DFT results

vdW-DF-cx predicts that rhombohedral Mg3MoO6 [R-3, no. 148] has a net spin moment of 0.00 Bohr magnetons per atom.

r2SCAN+U predicts that tetragonal Ti7NbV16O32 [I-42m, no. 121] has a net spin moment of 0.02 Bohr magnetons per atom.

HSE predicts that BaAl2O(BO3)2 [R32] has a net spin moment of 0.00 Bohr magnetons per atom.

r²SCAN predicts that orthorhombic CuHgSeCl [Pbam, no. 55] has a net spin moment of 0.00 Bohr magnetons per atom.

r²SCAN gives Ti2Mn3Ge [P63/mmc] (remark: the magnetic order is undecided) a net spin moment of 0.18 Bohr magnetons per atom.

r²SCAN gives orthorhombic ErCoSn [Pnma, no. 62] (remark: 4f moments left out) a net spin moment of 0.00 Bohr magnetons per atom.

r²SCAN gives orthorhombic Cu11Sb3 [Amm2, no. 38] a net spin moment of 0.00 Bohr magnetons per atom.

r2SCAN+D4 gives tetragonal ZnTe [P4/nmm, no. 129] a net spin moment of 0.00 Bohr magnetons per atom.

r2SCAN+rVV10 gives Ag13Zn2 [P-1] a net spin moment of 0.00 Bohr magnetons per atom.

r2SCAN+U predicts that monoclinic LiMnW2O8 [C2/c, no. 15] has a net spin moment of 0.33 Bohr magnetons per atom.

r²SCAN predicts that cubic Eu3InO [Pm-3m, no. 221] (remark: the magnetic order is undecided) has a net spin moment of 4.25 Bohr magnetons per atom.

GGA-PBEsol gives hexagonal Cu3Ge [P6_3/mmc, no. 194] a net spin moment of 0.00 Bohr magnetons per atom.

r²SCAN predicts that hexagonal YPd6Ga4 [P-6m2, no. 187] has a net spin moment of 0.00 Bohr magnetons per atom.

r²SCAN gives cubic DyGa3 [Pm-3m, no. 221] (remark: 4f moments left out) a net spin moment of 0.00 Bohr magnetons per atom.

r²SCAN gives orthorhombic Ho2CoC [Immm, no. 71] (remark: 4f moments left out) a net spin moment of 0.00 Bohr magnetons per atom.

r²SCAN gives orthorhombic ZrTi2Ge [Cmcm, no. 63] a net spin moment of 0.00 Bohr magnetons per atom.

r²SCAN predicts that triclinic Y11OsF36 [P1, no. 1] has a net spin moment of 0.00 Bohr magnetons per atom.

r2SCAN+rVV10 predicts that monoclinic Cu2Al2TeS3 [C2, no. 5] has a net spin moment of 0.00 Bohr magnetons per atom.

GGA-PBEsol predicts that cubic TaNb6Sb [Pm-3, no. 200] has a net spin moment of 0.00 Bohr magnetons per atom.

r2SCAN0 predicts that Ba24Sr7PrO32 [R3m] (remark: 4f moments left out) has a net spin moment of 0.00 Bohr magnetons per atom.

r²SCAN predicts that trigonal Ni2V4O9 [P-3c1, no. 165] has a net spin moment of 0.13 Bohr magnetons per atom.

r2SCAN+rVV10 gives ZrCoBi [F-43m] a net spin moment of 0.00 Bohr magnetons per atom.

HSE predicts that monoclinic MnTaO4 [P2/c, no. 13] has a net spin moment of 0.00 Bohr magnetons per atom.

HSEsol gives triclinic Sr16CdZn7P16 [P1, no. 1] a net spin moment of 0.00 Bohr magnetons per atom.

r2SCAN+rVV10 predicts that rhombohedral Tl4Nb4O13 [R3m, no. 160] has a net spin moment of 0.10 Bohr magnetons per atom.

HSE predicts that AgMg2GaSe4 [Pmn21] has a net spin moment of 0.00 Bohr magnetons per atom.

r²SCAN predicts that Sc5S2 [C2/c] has a net spin moment of 0.00 Bohr magnetons per atom.

r²SCAN predicts that PdGa24B7N32 [P1] (remark: the magnetic order is undecided) has a net spin moment of 0.02 Bohr magnetons per atom.

r2SCAN+U predicts that β-Sr2CrO4 (remark: the magnetic order is undecided) has a net spin moment of 0.00 Bohr magnetons per atom.

r²SCAN predicts that monoclinic Cu2B2Te3Se [C2, no. 5] has a net spin moment of 0.00 Bohr magnetons per atom.

r²SCAN gives orthorhombic Zr2Rh3Pd3 [Pmmm, no. 47] a net spin moment of 0.13 Bohr magnetons per atom.

r²SCAN predicts that CaCdO2 [P4/mmm] has a net spin moment of 0.00 Bohr magnetons per atom.